1. YHfCu₂Ga₂ in P6̄m2: r²SCAN permittivity at 633 nm (ε1) -1.7, permittivity at 633 nm (ε2) 15
2. Pd₃Au₂Sn in Cmmm: r²SCAN permittivity at 633 nm (ε1) -7.8, permittivity at 633 nm (ε2) 15
3. Ag₅Ga in C2/m: r²SCAN permittivity at 633 nm (ε1) -17, permittivity at 633 nm (ε2) 9.1
4. Sc₆CoSb₂ in P6̄2m: r²SCAN permittivity at 633 nm (ε1) 3.1, permittivity at 633 nm (ε2) 15
5. MgCu₁₅Zn₄ in P4/mmm: r²SCAN permittivity at 633 nm (ε1) -13, permittivity at 633 nm (ε2) 3.8
6. Sr₄Ag₃Au in Pmm2: r²SCAN permittivity at 633 nm (ε1) -6.8, permittivity at 633 nm (ε2) 9.4
7. Sc₂Pt₃Ge₂ in Pbam: r²SCAN permittivity at 633 nm (ε1) 12, permittivity at 633 nm (ε2) 28
8. Ca₂Ni₇AlP₃ in I4̄m2: r²SCAN permittivity at 633 nm (ε1) -4.7, permittivity at 633 nm (ε2) 15
9. TiTaNbRh in F4̄3m: r²SCAN permittivity at 633 nm (ε1) -9.7, permittivity at 633 nm (ε2) 46
10. Sc₂RuIn₃ in P6₃/mmc: r²SCAN permittivity at 633 nm (ε1) 0.31, permittivity at 633 nm (ε2) 22
11. Sc₄C₂TeS in P6̄m2: r²SCAN permittivity at 633 nm (ε1) 11, permittivity at 633 nm (ε2) 7.8
12. CmSiO₄ in I4₁/amd: r²SCAN permittivity at 633 nm (ε1) 0.93, permittivity at 633 nm (ε2) 1.9
13. NiPtCu in I4mm: r²SCAN permittivity at 633 nm (ε1) -13, permittivity at 633 nm (ε2) 23
14. Mg5Cu3 in P4/mmm: r²SCAN permittivity at 633 nm (ε1) -26, permittivity at 633 nm (ε2) 19
15. Y2PdPt in Pmn21: r²SCAN permittivity at 633 nm (ε1) -0.29, permittivity at 633 nm (ε2) 14
16. SnAsN in P2₁/c: r2SCAN+rVV10 permittivity at 633 nm (ε1) -1.4, permittivity at 633 nm (ε2) 20
17. Y₃PdPt₂ in Cmmm: r²SCAN permittivity at 633 nm (ε1) -5.2, permittivity at 633 nm (ε2) 9.5
18. Ba₂In₂Ge₂As in C2/m: r²SCAN permittivity at 633 nm (ε1) 8.3, permittivity at 633 nm (ε2) 19
19. MoSi₂ in Pnma: r²SCAN permittivity at 633 nm (ε1) 21, permittivity at 633 nm (ε2) 7.7
20. Hf2GaN in R3m: r²SCAN permittivity at 633 nm (ε1) 2.6, permittivity at 633 nm (ε2) 18
21. Ba2AuZn3Sn4 in P-4m2: r²SCAN permittivity at 633 nm (ε1) 2.6, permittivity at 633 nm (ε2) 21
22. Fe₄Rh in R3̄m: r²SCAN permittivity at 633 nm (ε1) -4.7, permittivity at 633 nm (ε2) 22
23. Pt₅Cu₂Al in Pbam: r²SCAN permittivity at 633 nm (ε1) -13, permittivity at 633 nm (ε2) 21
24. Ni₂RhZn₄ in I4/mmm: r²SCAN permittivity at 633 nm (ε1) -9.5, permittivity at 633 nm (ε2) 18